DFT results

r²SCAN+D3(BJ) predicts that orthorhombic As1 Sb7 (space group Fmm2, No. 42) has a volume of 29.3 Å³ per atom.
LDA predicts that Br substituting for Te in Ag2In2Se3Te (space group C2) (1 in 4) (remark: doubtful: it includes the strain energy of another functional's geometry) has a substitution energy of -0.15 eV.